Computed values

r2SCAN predicts that Al1 Cu1 (P4/mmm) (-2% (110) biaxial strain) has an average DOS within approximately ±0.2 eV of the Fermi level of 0.276 states/eV per atom, an average electron speed at the Fermi level of 9.216 10⁵ m/s, an E(ε) − E(0) of 9.646 meV per atom and a mean in-plane normal stress in the tension-positive convention of -6.113 GPa.
PBE predicts that CuNiTe2 (R-3m) has an average DOS within approximately ±0.2 eV of the Fermi level of 0.637 states/eV per atom and an average electron speed at the Fermi level of 6.402 10⁵ m/s.